A top Si atom (originally bonded to 4 O) carrying 2 acac (the surface has 2 H on its O atoms) on amorphous SiO$_{2}$ with 1.4 free OH per nm² (surface unit cell of 1.45 nm²) was studied in r2SCAN+rVV10 (remark: a state may be metastable; another Si also takes a fifth neighbour, which the equation doesn't show; crowded by its periodic images; one patch of a glass that a learned potential made; the site is in a strained three-membered ring; the surface is metastable, as it has a lower form), where its outward shift of the Si atom equals 1.07 Å and its residual coordination number of the Si atom to the surface equals 1.